First-principles data

compound	case	functional	Bader charge of the reacting Cu atom at the transition state [e]	Bader charge of the reacting Al atom at the transition state [e]	Bader charge of the reacting Cl atom at the transition state [e]
bare Cu(111) slab	reaction AlCl3 → AlCl2* + Cl*, slab cell with a surface area of 0.88 nm²	r²SCAN+rVV10	0.06	2.00	-0.54